SevenNet-l3i5 (machine-learned potential) run on monoclinic CaIn2S3O (Cm, monoclinic) finished: formation energy = -1.20 eV/atom
r2SCAN+SOC run on orthorhombic HfScPdAu3 (Imm2, orthorhombic) finished: formation energy = -0.85 eV/atom
PET-OMat-S+D3(BJ) (machine-learned potential) run on tetragonal MgSc2SiN4 (I-42m, tetragonal) finished: formation energy = -1.47 eV/atom
PET-OMat-S (machine-learned potential) run on Ba2InGa3 (Cm) finished: formation energy = -0.46 eV/atom
RPA@r2SCAN run on tetragonal Li2AgAsS4 (I-42m, tetragonal) finished: formation energy = -0.79 eV/atom
HSE run on orthorhombic Y3Lu3Al2O2 (Fmmm, orthorhombic) finished: formation energy = -1.37 eV/atom
r²SCAN run on monoclinic BaLaH5 (C2/c, monoclinic) finished: formation energy = -0.58 eV/atom
r²SCAN run on tetragonal RuCu8 (I4/mmm, tetragonal) finished: formation energy = 0.13 eV/atom
MACE-MPA-0 (machine-learned potential) run on hexagonal strontium zirconium oxide (SrZrO3) (P63/mmc, hexagonal) finished: formation energy = -3.29 eV/atom [experiment: SrZrO3 (Pnma): formation enthalpy = -1767.3 kJ/mol, or -3.6634 eV/atom (298 K)]
GGA-PBEsol run on orthorhombic TaNbV2O10 (Amm2, orthorhombic) finished: formation energy = -2.51 eV/atom
HSE run on rhombohedral Ba4N2HI (R-3m, rhombohedral) finished: formation energy = -0.83 eV/atom
HSE run on trigonal Co3PtNi2 (P3m1, trigonal) (remark: doubtful: the cell isn't fully relaxed) finished: formation energy = -0.14 eV/atom
PET-OMat-S (machine-learned potential) run on Cu4SiP (R-3m) finished: formation energy = -0.01 eV/atom
TM run on Y2Pt3PdZn2 (P3m1) (remark: doubtful: it includes the strain energy of another functional's geometry) finished: formation energy = -0.83 eV/atom
MS2 run on monoclinic Li2MgI4 (C2/m, monoclinic) (remark: doubtful: it includes the strain energy of another functional's geometry) finished: formation energy = -1.31 eV/atom
DFT-LDA run on monoclinic BaPb2O3 (C2/c, monoclinic) (remark: doubtful: it includes the strain energy of another functional's geometry) finished: formation energy = -1.82 eV/atom
r2SCAN+D4 run on rhombohedral Bi2SSe2 (R-3m, rhombohedral) finished: formation energy = -0.47 eV/atom
OFR2 run on tetragonal HfZr3W4N4 (I4mm, tetragonal) finished: formation energy = -1.26 eV/atom
PET-OMAD-S (machine-learned potential) run on HgZn2Sn2Te5 (Imm2) finished: formation energy = -0.19 eV/atom
rSCAN run on Sr2HfAlO6 (Fm-3m) (remark: doubtful: it includes the strain energy of another functional's geometry) finished: formation energy = -3.33 eV/atom
r²SCAN run on tetragonal Ba2AlO3Cl (P4/nmm, tetragonal) finished: formation energy = -3.02 eV/atom
GGA-PBEsol run on cubic ordered Ba0.75Sr0.25Cl2 (Pm-3m, cubic) finished: formation energy = -2.62 eV/atom
TM run on tetragonal BaMgPt2Al (I-4m2, tetragonal) finished: formation energy = -0.68 eV/atom
PET-MAD-S 1.6 (machine-learned potential) run on ZrAuLi2 (Pmm2) (remark: doubtful: it relaxed to a cell whose proportions differ from the given one's by over 8%) finished: formation energy = -0.21 eV/atom